Simulation summary

Crystal	Space group	Method	Remark	Magnetization M [μB/atom]
Pt$_3$Cd$_2$S$_8$	#166	r2SCAN	-	0.00
Pd$_2$SiSb	#11	r2SCAN	-	0.00
ZrSc$_3$N	#166	r2SCAN	the magnetic order is undecided	0.00
AgTi8P4S8	R-3m	r2SCAN	-	0.00
Ba4O3(O2)	R-3m	r2SCAN	-	0.00
PbSr$_2$O$_4$	#55	r2SCAN	-	0.00
inverse perovskite SnSr$_3$O	-	r2SCAN+rVV10	-	0.00
Sc4PtSb4	P-43m	r2SCAN	-	0.00